- zeolite SSZ-24 (silicon(IV) oxide): DFT (r2SCAN) distance to the convex hull 21 meV atom⁻¹, cohesive energy per atom 6.45 eV per atom, ρ 1.70 g/cc; vs experiment: SiO2 (amorphous, fused quartz glass): density = 2.2 g/cm³ (293 K); SiO2 (α-quartz, P3121): cohesive energy = 1857 kJ/mol (298 K, atomisation enthalpy at 25 °C)
- YCo<sub>4</sub>Si (space group P-6m2, no. 187): DFT (r2SCAN) average QTAIM charge of Y 1.69 e, average QTAIM charge of Co -0.34 e, average QTAIM charge of Si -0.33 e
- ordered Mg<sub>2</sub>In<sub>0.5</sub>Ga<sub>0.5</sub> (space group C2/m, no. 12): DFT (r2SCAN) width of the hyperbolic region 0.00 eV, mean ε2 over 800–2500 nm (interband only, no Drude term) 51
- Sc6PdAg5 (space group Cmmm): DFT (r2SCAN) calculated band gap 0.00 eV